First-principles data

* Ta-Mo compound Ta2Mo9 in C2/m, no. 12, applied [001]–[010] shear of +0.75%: r²SCAN mean distance to the nearest neighbour 2.722 Å, shortest distance from Ta to its first shell of neighbours 2.769 Å, longest distance from Ta to its first shell of neighbours 2.790 Å